formula; space group; system; functional; remark; result
amorphous In-Zn oxide (In:Zn = 1:1); -; "Zn atom (bonded to 4 O; 3.78 Å from the defect) at interstitial H (charge -1; as a hydroxyl; nearest metals In at 2.7 Å, In at 2.7 Å, In at 2.9 Å, In at 3.1 Å and Zn at 3.1 Å)"; HSE06 on r2SCAN geometries; "such values missed their lab check; a learned potential made the glass; it may ionize in a larger cell; metals trap two of the electrons, and in HSE06 such forms are almost never as stable as charge +1; includes a lasting rearrangement of the glass"; nuclear quadrupole coupling constant C_Q of ⁶⁷Zn 9.5 MHz
the aqueous equilibrium [Co(H2O)6]³⁺ + C3H4N2 ⇌ [Co(C3H4N2)(H2O)5]³⁺ + H2O; -; ligand, in any protonation state: pyrazole; ωB97M-V/SMD//B3LYP-D4 with 12 explicit outer waters; "this method missed its lab check; the method's mean absolute error on like measurements is 1.8 log units"; "common logarithm of the equilibrium binding constant at 25 °C 6.6; standard Gibbs energy of reaction (Δ_rG°) at 25 °C -37.8 kJ mol⁻¹"
breaking of the silicon-silicon bond in Si(OH)2F-SiH3 (a molecular model of silicon) by the F⁻ ion in water; -; plus 3 explicit H2O, etchant conc. 1 M, proceeding associatively; LC-ωPBE-D3(BJ)/SMD//B3LYP-D4; "this method missed its lab check; the change with temperature is unreliable"; log10 of the reaction rate per bond in 1/s from the Eyring equation at 80 °C with 1 M etchant 0.0
InGaZnO4 (indium gallium zinc oxide); P2/m, no. 10; F_i-Li_Zn complex, ordered cation sublattice, most stable configuration taken separately for each charge state; HSE; "the supercell may bias an open shell's anisotropy; not checked against measurements"; "change in formation energy per unit tensile biaxial strain in the (001) plane for charge state -1 with the Fermi level at the valence band maximum -222 meV/%; strain derivative of the defect formation energy under uniaxial tension along [100], charge state -1, Fermi level at the VBM -65 meV/%"
amorphous HfO2 network; -; reaction Hf-O + NH3 → Hf-NH2 + H-O of one molecule with one Hf-O bond, at a typical 2.04 Å bond making Hf–O–Hf angles of 103° and 140°, target Hf bonded to 6 O, leaving O to 3 Hf; r2SCAN+rVV10; "this method missed its lab check on reaction energies; a learned potential made the glass; other bonds change too; the search is unsure in glasses with a metal; the attacked bond doesn't fully break; counted from a lower form of the glass"; "reaction free energy (25 °C, 1 bar of each gas) 2.10 eV; reaction free energy (400 °C, 1 bar of each gas) 2.77 eV; reaction free energy (900 °C, 1 bar of each gas) 3.62 eV"
bare C54 TiSi2(001) surface; -; "reaction MoO2Cl2 → MoO2Cl* + Cl* at a full inhibitor layer of acetic acid (bound by AcOH → C2H3O2* + H*; 3.2 per nm²), less one molecule per cell,, 1.57 nm² supercell"; rev-vdW-DF2//r2SCAN+rVV10; "not checked against measurements; its electronic state is in doubt; the slab has a lower form"; "transition-state energy relative to the separated reactants -2.81 eV; ΔE, separated reactants → adsorbed products -3.06 eV"
the gas-phase reaction SiH3(NEtMe) → SiH4 + MeN=CHMe; -; -; ωB97M(2)//PBE0-D3(BJ); not checked against measurements; one-step activation enthalpy at 298 K 306.6 kJ mol⁻¹
Sr2HfO4 (Ruddlesden-Popper); -; stress-free P42/ncm structure, axes of the undistorted Ruddlesden-Popper cell, a ≤ b; LDA; this method missed its lab check; "cell length a 4.077 Å; cell length b 4.077 Å; lattice parameter c 12.314 Å; volume per formula unit 102.35 Å3"
substitutional Ta on the B site (Ta_B) in freestanding monolayer h-BN; -; -; rev-vdW-DF2; "the electrons may not be bound; such values missed their lab check"; "(-/0) charge transition level above the VBM 4.28 eV; vacuum-aligned ε(0/-1) -1.69 eV"
one Mo atom on free-standing monolayer 1T-PtSe2 with one Se vacancy in the upper face; -; -; rev-vdW-DF2 on r2SCAN+rVV10 geometries; "not checked against measurements; from below, a trap on the path costs more to leave; assumes that the spin changes freely"; penetration barrier from above, relative to the landing site 2.50 eV
CrB-type ZrSi; -; -; PBEsol + Boltzmann transport; the same calculation in r2SCAN missed its lab check; "phonon-limited electrical resistivity along a at 673 K 33.1 uOhm cm; phonon-limited electrical resistivity along b at 673 K 32.4 uOhm cm; electrical resistivity due to phonon scattering at 673 K, current along c 26.1 uOhm cm; phonon-limited electrical resistivity at 673 K, averaged over directions 30.2 uOhm cm"
third transition state in the aqueous cleavage of the Si-O bond of SiF3-OSi(CH3)3 (a cluster model of a silylated oxide or low-k film) by water; -; "3 further explicit waters, in pure water, associative path; at this point: H transfer"; B3LYP-D4/C-PCM; -; "Si–O_LG distance (LG: leaving group) 1.777 Å; imaginary frequency magnitude 529 1/cm"